* O vacancy with 2 added F atoms near the amorphous HfO2/amorphous SiO2 interface, 5.5 Å into the a-HfO2 from interface 1: r²SCAN (remark: one site in one model; not checked against measurements) −ΔE for the capture of 2 free F atoms, with q = 0 before and after capture 12.82 eV, Eb relative to 2 free F atoms (positive if bound), EF at the CBM of a-HfO2 12.82 eV